Calculated properties

We ran r²SCAN on Ti4Hf2Ir4Co2Al3Ga (Fmm2, #42) and found that its ΔEf is -0.67 eV/atom.